Simulation summary

crystal; space group; case; method; result
Pb₂SnBr₆; R3̄m, No. 166; substitutional Ga on the Sn site (Ga_Sn), site fraction 1/4; rVV10; "cell parameter a 4.396 angstrom; length of lattice vector c 55.85 angstrom; average distance from the impurity site to the 6 nearest atoms 2.870 angstrom; relative change in volume per atom -1.277 %"
In₃Te₂; -; (112̄0) thin film, film thickness ~9 Å; DFT (PBEsol); "cell parameter a 7.479 angstrom; b 9.521 angstrom; average distance from each atom to its closest neighbor 2.970 angstrom; vertical distance between the top and bottom atoms 6.911 angstrom"